Computed values

| crystal | case | theory | remark | result |
|---|---|---|---|---|
| Rh(100): SiHOC(CH₃)(CHC(CH₃)(O))* -> SiOC(CH₃)(CHC(CH₃)(O))* + H* | - | optB88-vdW//rev-vdW-DF2 | not checked against measurements | reaction energy (each species adsorbed separately) -0.41 eV |
| OH-terminated α-cristobalite SiO₂(101) with 4.9 OH nm⁻² as single silanols | reaction O-SiH2(NHtBu)* + iPrOH → O-SiH2(OiPr)* + tBuNH2 (co-reactant's ligand exchange; following O-H* + SiH2(NHtBu)2 → O-SiH2(NHtBu)* + tBuNH2; the grafted Si is bonded to one O of the surface), 1.63 nm² cell | HSE06-D3(BJ)//r²SCAN+rVV10 with a ωB97M-V cluster correction | not checked against measurements; the by-product is still bonded | reaction energy (from the separated reactants to the adsorbed products, before desorption) -0.31 eV; desorption energy of the gaseous product 0.12 eV |
| 6-cation-layer unsupported (010) slab of polar Pmn2_1 HfO₂ | indexed on a 3.4 × 5.1 × 3.8 Å cell, with 1 H2O taken up on each face per 26 Å² cell | r²SCAN+rVV10 | not checked against measurements | energy relative to the bulk monoclinic (P21/c) phase and free H2O at 0 K 257.9 meV per cation; energy of the crystal that it was cut from relative to the bulk monoclinic (P21/c) phase 109.9 meV per cation |
| gas-phase abstraction Mo((CH3)3CN)2Cl2 + SiCl3 → Mo((CH3)3CN)2Cl + SiCl4 | - | transition-state theory with Eckart tunneling on PW6B95-D3(BJ)//ωB97X-D3(BJ) | not checked against measurements; overstated, as the saddle lies below the reactants | log10 of the rate constant in cm³ molecule⁻¹ s⁻¹ (100 °C, high-pressure limit) -15.4; log10 of the rate constant in cm³ molecule⁻¹ s⁻¹ (200 °C, high-pressure limit) -15.6; log10 of the rate constant in cm³ molecule⁻¹ s⁻¹ (300 °C, high-pressure limit) -15.6; log10 of the rate constant in cm³ molecule⁻¹ s⁻¹ (400 °C, high-pressure limit) -15.7 |